According to r2SCAN meta-GGA, Nb3Mo3AlSn (R3, no. 146) has a unscreened plasma energy of free electrons of 1.94 eV, a least unscreened plasma energy over polarisations of 1.87 eV, a lowest plasmon of 20.19 eV, a sunlight absorbed by an opaque piece of 39 %, a daylight through a 10 nm film of 16 % and a width of hyperbolic range of 0.00 eV.
According to r2SCAN meta-GGA, CaIrGa4 (Pmma, no. 51) has an absorption of a small sphere in water (400 to 700 nm) of 9.7 μm²/μm³ and an absorption of a small sphere in water (700 to 1350 nm) of 4.3 μm²/μm³.